{"compound": "DyCu2P2", "space_group": "P-3m1", "method": "r2SCAN meta-GGA", "intermediate-to-maximum principal plasma frequency ratio": 1, "solar absorptance of a flat surface [%]": 53, "visible light transmission (VLT) at 10 nm film thickness [%]": 50, "Q_LSP (−ε′/ε″) at 633 nm": 0.00, "reflectance at 633 nm [%]": 31, "difference in reflectivity between polarization directions at a wavelength of 633 nm [points]": 4}
{"compound": "Sr2LaMgIr", "space_group": "P4/mmm", "method": "r2SCAN meta-GGA", "intermediate-to-maximum principal plasma frequency ratio": 1, "solar absorptance of a flat surface [%]": 44, "visible light transmission (VLT) at 10 nm film thickness [%]": 35, "Q_LSP (−ε′/ε″) at 633 nm": 0.11, "reflectance at 633 nm [%]": 56, "difference in reflectivity between polarization directions at a wavelength of 633 nm [points]": 15}
{"compound": "Hg4Se3S", "space_group": "Pmn2_1", "method": "r2SCAN+rVV10", "remark": "only rough, in a semimetal", "intermediate-to-maximum principal plasma frequency ratio": 0.95}
{"compound": "MgRuSn4", "space_group": "I4/mcm", "method": "r2SCAN meta-GGA", "intermediate-to-maximum principal plasma frequency ratio": 0.45, "solar absorptance of a flat surface [%]": 42, "visible light transmission (VLT) at 10 nm film thickness [%]": 15, "Q_LSP (−ε′/ε″) at 633 nm": 0.00, "reflectance at 633 nm [%]": 60, "difference in reflectivity between polarization directions at a wavelength of 633 nm [points]": 13}